Calculated properties

formula & symmetry & case & functional & enthalpy of formation [eV atom⁻¹] & lab value \\
\hline
ordered TaO2I0.5Cl0.5 & C2/m & - & r²SCAN+rVV10 & -2.53 & - \\
NbI5 & P-1 & - & r²SCAN+rVV10 & -0.53 & NbI5 (phase not stated): formation enthalpy = -268.6 kJ/mol (298 K) \\
RbNbO3 & Cmcm & - & DFT (r2SCAN) & -2.69 & - \\
AsIn & I-4m2 & - & DFT-PBE & 0.03 & AsIn (F-43m): formation enthalpy = -58.6 kJ/mol (298 K) \\
Li2Be(CO3)2 & C2 & - & PBE0 & -1.95 & - \\
Ga9Gd2 & P-62m & - & DFT (r2SCAN) & -0.34 & - \\
hexagonal EuH3O3 & - & - & r²SCAN+rVV10 & -1.89 & formation enthalpy = -1332 kJ/mol, or -1.972 eV/atom (298 K) \\
BiBrO2Sr & Cmcm & - & vdW-DF3-opt2 & -2.09 & - \\
NaLuAg6O8 & Pm-3 & - & DFT (r2SCAN) & -0.88 & - \\
Li8Pb3Pd9 & C2/m & - & DFT-PBE & -0.36 & - \\
MnV2O6 & P42/mnm & - & DFT (r2SCAN) & -2.43 & MnV2O6 (C2/m): formation enthalpy = -477.9 kcal/mol (powder, 298.15 K, from the elements, solution calorimetry) \\
In5IrSm & P4/mmm & - & DFT (r2SCAN) & -0.52 & - \\
CeNH & R-3m & - & DFT (r2SCAN) & -1.19 & - \\
ZnZrNb2N4 & Pnnm & - & DFT (r2SCAN) & -1.24 & - \\
La2Pt3Sn3 & P63/mcm & non-spin-polarized & DFT (r2SCAN) & -0.82 & - \\
CuF4K & C2/m & - & DFT (r2SCAN) & -2.16 & - \\
CHf6Zr2 & Fm-3m & - & DFT (r2SCAN) & -0.16 & - \\
Br3RhTe6 & R-3c & non-spin-polarized & DFT-PBE & -0.32 & - \\
ScOsIr2 & P4/mmm & - & DFT (r2SCAN) & -0.40 & - \\
Ca2PtAu & Amm2 & - & DFT (r2SCAN) & -0.92 & - \\
FeSb2O3F2 & Cmcm & - & r²SCAN+U & -1.83 & - \\
LiLuTe2 & R-3m & - & hybrid DFT (HSE06) & -1.45 & - \\
ZrPtBe2 & Fm-3m & - & DFT (r2SCAN) & -0.58 & - \\
MnTa3S6 & P6322 & - & r²SCAN+rVV10 & -1.29 & - \\